{"formula": "Bi2Sn2Te2S3", "sg": "Cm, monoclinic", "xc": "r2SCAN+SOC", "remark": "doubtful: the cell and its end members may not have kept one structure", "energy of mixing from Sn2Bi2Te5 and Sn2Bi2S5 in the Cm structure [meV/atom]": 25.80}